First-principles data

formula; symmetry; system; theory; surface energy [J/m²]
ScAl(BO3)2; R-3; (10-14) surface; r2SCAN; 0.98